First-principles data

- monoclinic ZrO2 (P21/c), Y on Zr's site next to interstitial H, charge -1, spin 1/2, about C1 symmetry, nucleus: H with 1 O at 0.98 Å and 1 Zr at 2.35 Å, part of the defect, 2.35 Å from the atom with the most spin: HSE (remark: this charge is never the stable one) principal ¹H hyperfine value (smallest in size) 4.66 MHz, principal ¹H hyperfine value (middle in size) 5.64 MHz, principal ¹H hyperfine value (largest in size) 12.5 MHz
- interstitial hydrogen near the HfO2/Si(001) heterointerface, 0.7 Å into the amorphous HfO2 from interface 1, the upper (001) face of Si against HfO2, bonded to 1 O at charge +1, bonded to 1 Hf + 1 Si at charge -1: HSE (remark: one site in one model; its depth differs with its charge) net spin moment (charge state +1) 0.00 μB, length of the H atom's shortest bond, to O (charge state +1) 0.965 Å, intrinsic atomic orbital (IAO) charge of the H atom (charge state +1) 0.38 e
- a free-standing (10-10) film of 6 cation layers cut from wurtzite (P63mc) AlN, 3×2 cell, bare, doped with 1 Sc for Al per 92 Å² cell, dopants in the middle layers: r²SCAN on r²SCAN+rVV10 geometries (remark: not checked against measurements) solution energy (taking up rock-salt ScN and giving off wurtzite AlN) 1.247 eV per Sc, magnitude of the change on doping in the vacuum-level step 0.04 eV
- Ga2O3 with an amorphous structure, Ga atom (bonded to 4 O at 1.82 to 1.88 Å), quenched sample no. 8, free of defects: LAK on r²SCAN geometries (remark: such values missed their lab check; a learned potential made the glass) quadrupole coupling C_Q of ⁷¹Ga 11.7 MHz
- one H2 molecule on free-standing monolayer 1H-MoSe2 with O in place of one Se of the upper face, physisorbed above the sheet, at its energy minimum: r²SCAN+rVV10 largest displacement of an atom of the sheet 0.01 Å, net spin moment 0.00 μB
- reaction Ir(MeCp)(cod)* → Ir(MeCp)* + cod* on Ir(111) precovered with 0.6 (MeCp) per nm², 1.61 nm² cell, cod: 1,5-cyclooctadiene: optB88-vdW//rev-vdW-DF2 (remark: the same calculation in rev-vdW-DF2 missed its lab check on clean surfaces' barriers; DFT didn't follow the whole path; it binds differently on the clean surface; the clean surface's value is doubtful) energy of the transition state less that on the clean surface, both relative to the gas 0.28 eV
- niobium disilicide (P6222, No. 180), Ta interstitial migration: PBEsol on r²SCAN geometries (remark: not checked against measurements) migration barrier (along [001]) 0.88 eV, migration barrier (in all three dimensions) 1.21 eV, solution energy at the highest saddle (against bulk Ta) 5.68 eV, energy of the true interstitial above the lowest form, where it takes a host atom's site 0.10 eV, migration barrier as a true interstitial, never resting on a host atom's site 0.78 eV
- monoclinic-phase HfO2 (-111), bare, then loaded with HCl at 0.8 per square nanometre, recoil ejection of HfCl from the surface, collective kick of the HfCl unit (shared ligands in) along the surface normal, outward, 6 Hf–O and 2 Cl–Hf bonds to the surface, Hf at −1.82 Å relative to the highest atom, 1.31 nm² cell, 0 K: r²SCAN mean Bader charge of the O bonded to it (before the kick) -1.28 e
- aqueous silicon–hydrogen bond oxidation in the SiH(SiH3)2–H cluster model of Si with HO2⁻ as the oxidant, 1 M etchant, +2 explicit H2O, multi-step oxidation: ωB97M-V/SMD//B3LYP-D4 (remark: this method missed its lab check; probably too high, as this functional overestimates saddles with a long O-O bond) Gibbs energy of the second transition state relative to the separated reactants (H-O forms, Si-H breaks, O-O breaks and H transfer, 25 °C) 87.5 kJ/mol
- amorphous multicomponent oxide with In, Ga and Zn cations in a mole ratio of 1:1:4, Zn atom (neighbours O at 1.94, 2.00, 2.09 and 2.20 Å; H at 1.81 Å; nearest metal Zn at 2.82 Å; 1.81 Å from the defect) at interstitial H (charge -1; as H on metal; nearest metals Zn at 1.8 Å, Ga at 1.8 Å, Zn at 2.2 Å, Zn at 2.5 Å and Zn at 2.7 Å): HSE06 ΔSCF on r²SCAN geometries (remark: not checked against measurements; a learned potential made the glass; usually not the lowest form at this charge; without the cell's charged background, about 0.2 eV higher per unit of positive charge) core-level Zn 2p binding-energy shift (relative to its element's mean in the defect-free film) 0.07 eV
- amorphous Al2O3 with 7.2 OH per nm², band of the Al-O stretch of OH bonded to Al and Hf (one mode per cell) at the reacting site after the step O-H* + HfCl4 → O-HfCl3* + HCl, 1.1 nm² cell: r²SCAN+rVV10 (remark: not checked against measurements; one small patch, and a learned potential made the glass; other bonds also changed, which the equation doesn't show; the product may have lower forms) infrared intensity (per cell, field normal to the surface) 13 km/mol
- amorphous InGaZnO4 with 6.9 OH per nm², band of the Mo-Cl stretch of Cl bonded to Mo (mixed with the In-O stretch of OH bonded to Ga and In; one mode per cell) at the reacting site before the step O-H* + O-MoO2Cl* → (O)2MoO2* + HCl (earlier: MoO2Cl2 binds at O-H and loses Cl as HCl), 1.2 nm² cell: r²SCAN+rVV10 (remark: one small patch, and a learned potential made the glass) mean length of the stretching bonds 2.338 Å, Cartesian force constant between the bond's two atoms (along the bond) 10.7 eV/Å²